* single rhodium atom on the ruthenium (0001) surface covered by a full monolayer of hydrogen at fcc hollow sites: transition-state theory on RPBE (remark: the same calculation in r2SCAN+rVV10 missed its lab check on barriers; it has partly or wholly broken a bond of the surface; the prefactor is assumed, and may be tenfold off) jump rate per path along the easiest diffusion direction at 25 °C 650000 s⁻¹, jump rate per path along the easiest diffusion direction at 100 °C 2.1e+07 s⁻¹, jump rate per path along the easiest diffusion direction at 250 °C 1.1e+09 s⁻¹, jump rate per path along the easiest diffusion direction at 400 °C 1.1e+10 s⁻¹
* 3R-CS2Ta2 in R-3m, r²SCAN geometry: LAK + Boltzmann transport with a constant mean free path (remark: not checked against measurements; without dispersion, so weakly bound layers or chains may lie too far apart) transverse orbital magnetoresistance Δρ/ρ at Bλ = 100 T nm (averaged over three axes) 1.5 %, transverse orbital magnetoresistance Δρ/ρ at Bλ = 1000 T nm (averaged over three axes) 52 %, orbital magnetoresistance with field parallel to current (average of three axes, B times mean free path = 100 T nm) 0.94 %, orbital magnetoresistance with field parallel to current (average of three axes, B times mean free path = 1000 T nm) 26 %
* HF-mediated Ge–Si bond scission in the SiGe model cluster Ge(GeH3)(SiH3)(OH)-SiH3 in water, 3 extra explicit H2O, [etchant] = 1 M, direct route, no adduct: LC-ωPBE-D3(BJ)/SMD//B3LYP-D4 (remark: this method missed its lab check; ωB97M-V's barriers for Ge and SiGe are far above those from measured etch rates) Gibbs free energy barrier at 25 °C (largest rise from the reactants or any preceding minimum) 165.2 kJ mol⁻¹, per-bond log10 TST rate (rate in s⁻¹) for 1 M etchant at T = 25 °C -16.1
* reaction Ru(tmm)* → Ru(CH2C(CH)CH2)* + H* on Al-terminated RuAl(100) precovered with 1.9 tmm per nm², 1.07 nm² cell, tmm: trimethylenemethane: rev-vdW-DF2 (remark: this method missed its lab check on clean surfaces' barriers; the barrier may be too low, as DFT didn't follow the whole path) activation barrier relative to the adsorbed reactant 1.73 eV, change in transition-state energy from the clean surface, with both energies relative to the gas -0.04 eV
* clean Ru(0001) slab versus a β-Si3N4(0001) slab with mixed termination (6.0 OH + 6.0 NH per nm²), initial uptake of dicarbonyl(cyclopentadienyl)(ethyl)ruthenium with no inhibitor, precursor pressure of 10 Pa: transition-state theory on optB88-vdW//r2SCAN+rVV10 (no better than guessing on published processes) (remark: r2SCAN+rVV10 missed its lab check on sticking probabilities; first steps on ideal surfaces, not a film's selectivity; the slab has a lower form; this approach missed its lab check on selectivity; uptake on Ru(0001) may be too high) log₁₀ of the uptake selectivity ratio, Ru(0001) over hydroxylated Si3N4, at 150 °C 10.7, log₁₀ of the uptake selectivity ratio, Ru(0001) over hydroxylated Si3N4, at 250 °C 9.6, log₁₀ of the uptake selectivity ratio, Ru(0001) over hydroxylated Si3N4, at 350 °C 8.9
* polycrystalline C11b MoSi2 interconnect line with a 1 nm nonconducting liner, aspect ratio 2, 295 K, diffuse walls, grain length = line width: r2SCAN + a Boltzmann-Landauer line model (remark: not checked against measurements; some of the line model's inputs missed their lab checks; the comparison may favor copper; the grain boundaries' resistance may depend on the cell; the grain boundaries' resistance may not be converged) ratio of its resistance to that of a Cu line with a 2 nm liner at 10 nm trench width 27.4, ratio of its resistance to that of a Cu line with a 2 nm liner at 20 nm trench width 32.2, ratio of its resistance to that of a Cu line with a 2 nm liner at 50 nm trench width 27.6
* surface step CoH* + H* → Co* + H2* on the Co/Si-terminated CoSi(100) surface: harmonic transition-state theory on rev-vdW-DF2 (remark: this method missed its lab check on barriers; no saddle was found on the path) log10 k_fwd (s⁻¹ per site, unit coverages) at 200 °C 9.4, log10 k_fwd (s⁻¹ per site, unit coverages) at 300 °C 10.2, log10 k_fwd (s⁻¹ per site, unit coverages) at 400 °C 10.9, log10 of the backward rate constant in site⁻¹ s⁻¹ at 300 °C and unit coverages 12.0
* gaseous PtF2: PBE0-D3(BJ) (remark: spin-orbit coupling is treated only roughly) Pt-F bond distance, center to ligand 1.821 Å, central Pt atomic charge from intrinsic atomic orbitals 0.96 e, QTAIM atomic charge q(Pt) at the central atom 1.06 e
* Nb(NtBu)(NEt2)3 adsorbed on α-cristobalite SiO2(101) with 4.9 single silanols per nm², not dissociated, surface concentration 0.61E14 cm-2: HSE06-D3//r2SCAN+rVV10 (remark: the same calculation in r2SCAN+rVV10 missed its lab check; at best metastable, as a reacted form is lower in r2SCAN+rVV10) E_ads (negative for stable adsorption) -1.24 eV
* single Zn atom on free-standing monolayer 1H-TaS2 with a single Ta vacancy, relaxed adsorption geometry: rev-vdW-DF2 QB(Zn) 0.77 e, Hirshfeld moment on Zn 0.00 μ_B, total magnetic moment 0 μ_B, shortest Zn-S distance 2.19 Å
* Ru_4 cluster on the clean ZrN(100) surface, adsorption only, no surface reaction: RPBE (remark: the same calculation in r2SCAN+rVV10 missed its lab check) energy of the heaped or upright form less the flat-lying form -0.03 eV
* electron-impact dissociative attachment of RhClBr gas forming RhBr and Cl⁻: CCSD(T)//ωB97X-D3(BJ) (remark: not checked against measurements) 0 K thermochemical limit for the reaction -0.45 eV
* one Al atom on free-standing monolayer 1T-HfS2 with two S vacancies, one in each face and as close as they can be: HSE06+rVV10 on r2SCAN+rVV10 geometries (remark: not checked against measurements) energy barrier for passing through the monolayer from the landing site 0.73 eV
* gas-phase ligand exchange Mo(N(CH3)2)4 + SiH2Cl2 → Mo(N(CH3)2)3Cl + SiH2ClN(CH3)2: PBE0-D3(BJ)//ωB97X-D3(BJ) (remark: not checked against measurements) enthalpy of reaction at 298 K -43.3 kJ mol⁻¹
* isolated neutral Ge–Re atom pair, lowest state found, referenced to the free atoms: scalar-relativistic Hartree-Fock (remark: not checked against measurements) pair interaction energy at an interatomic distance of 0.35 Å 8289.3 eV, pair interaction energy at an interatomic distance of 0.4 Å 5629.5 eV, pair interaction energy at an interatomic distance of 0.45 Å 3960.0 eV, pair interaction energy at an interatomic distance of 0.5 Å 2849.5 eV, pair interaction energy at an interatomic distance of 0.6 Å 1498.0 eV, pair interaction energy at an interatomic distance of 0.7 Å 821.1 eV
* monoclinic hafnium oxide, Tc incorporated on the Hf sublattice, total spin moment of 2 μB in the +1 charge state and 3 μB in the 0 charge state: hybrid DFT (HSE06) (remark: such values missed their lab check) ΔE_rel at q = +1, initial geometry q = 0 1.34 eV, Huang–Rhys S of the final charge state +1 after a vertical transition at the geometry of charge state 0 33, effective harmonic phonon energy of the q = +1 potential energy curve in the +1/0 configuration coordinate diagram 35 meV, ΔE_rel at q = 0, initial geometry q = +1 1.57 eV, Huang–Rhys S of the final charge state 0 after a vertical transition at the geometry of charge state +1 51, effective harmonic phonon energy of the q = 0 potential energy curve in the +1/0 configuration coordinate diagram 27 meV